DFT results

formula  symmetry  system  method  remark  result  experiment
Cu2CdO4  I41/amd, No. 141  -  GGA-PBEsol  doubtful  static dielectric constant 15.0  -
NaScOsH6  F-43m, No. 216  -  PBEsol+D3(BJ)  -  elastic constant C44 56.76 GPa; Poisson's ratio (Hill average) 0.230; longitudinal speed of sound in a polycrystal 5.202 km/s; transverse speed of sound in a polycrystal 3.082 km/s; elastic Debye temperature 506.0 K  -
Pb3Zn3Se5Te  P3m1, No. 156  -  B3PW91  -  volume 31.5 Å³ per atom  -
LiYNiSi  F-43m, No. 216  -  MACE-MPA-0 (machine-learned potential)  -  bulk modulus 103 GPa  -
PrGaSe2  Pm, No. 6  -  GGA-PBEsol  -  formation energy -1.32 eV per atom  -
SrZn2In  F-43m  on the lattice of SrMg2In  HISS  doubtful  mean Fermi velocity 8.998 10⁵ m/s  -
Y2Se3  C2/m, No. 12  -  HSE  doubtful: it includes the strain energy of another functional's geometry  formation energy -2.18 eV per atom  -
Hf2SnPtSe8  P2/m  -  r²SCAN+D3(BJ)  -  volume 24.8 Å³ per atom  -
MgTaN2  P4/mmm, No. 123  -  PET-OMat-S (machine-learned potential)  -  formation energy -1.12 eV per atom  -
Ga5AlAs4N2  P3m1  -  WC  doubtful: it includes the strain energy of another functional's geometry  formation energy -0.14 eV per atom  -
Ru3Al5  P2/m, No. 10  -  r²SCAN+SOC  -  volume 15.3 Å³ per atom  -
AgNiIn2Bi2  F222, No. 22  -  GGA-PBEsol  -  bulk modulus 75 GPa  -
MgGa2TeSe3  P1, No. 1  -  GGA-PBEsol  -  shear modulus (Hill average) 17.79 GPa; Young's modulus (Hill average) 45.37 GPa; highest zone-centre vibration of the computed cell 276.9 cm⁻¹; energy of mixing from MgGa2Te4 and MgGa2Se4 in the I-4 structure 7.785 meV/atom; Poisson's ratio (Hill average) 0.275; longitudinal speed of sound in a polycrystal 3.490 km/s  -
AgAu3C4N4S4  Pm, No. 6  -  GGA-PBEsol  -  volume 19.0 Å³ per atom  -
berndtite (SnS2)  P-3m1, No. 164  -3% uniaxial strain along [1-100]  rev-vdW-DF2  -  volume 22.7 Å³ per atom  -
RuAl5  P-3m1, No. 164  -  SCAN  -  density of states within about 0.2 eV of the Fermi level 0.416 states/eV per atom  -
ZnSn2O5  Cmcm  -  SCAN+rVV10  -  computed band gap 1.56 eV  -
BaRaSr4S6  C2/m, No. 12  -  OFR2  -  hole mass (harmonic mean over directions) 0.579 m_e  -
Ga4SiGeSe2  I-4, No. 82  -  GAM  -  hole mass (harmonic mean over directions) 0.158 m_e  -
MgCaO2  R-3m, No. 166  -  r²SCAN  -  volume 11.5 Å³ per atom  -
ZrMoS2SeTe  P1, No. 1  -  HSE06+D3(BJ)  -  density of states within about 0.4 eV of the Fermi level 0.379 states/eV per atom  -
PdAu2In  I-4m2  -  LAK  -  density of states within about 0.2 eV of the Fermi level 0.376 states/eV per atom; mean Fermi velocity 9.402 10⁵ m/s; energy relative to the P4/mmm structure 2.68 meV/atom  -
Ba3Sc2S6  I4/mmm, No. 139  -  r²SCAN+D3(BJ)  -  computed smallest direct gap 1.367 eV  -
alpha-SnS  Pnma  +3% biaxial strain in the (100) plane, other dimensions held  HSE  doubtful: the result may owe much to the strain of another method's geometry  computed band gap 1.84 eV  unstrained SnS (orthorhombic, Pnma): band gap = 1.1 eV (approximate)